Calculated properties

DFT (PBEsol) predicts that the (100) surface of Pb3SSeTe [C2/m, No. 12] (13.0 Å film) has an E_surf of 0.3 J/m2.